Simulation summary

1. ordered HgTe0.75Se0.25 (#6): HSE12s+SOC (remark: doubtful: it includes the strain energy of another functional's geometry) ΔH_mix relative to HgSe (Pnma) and HgTe (Pnma) 7.043 meV/atom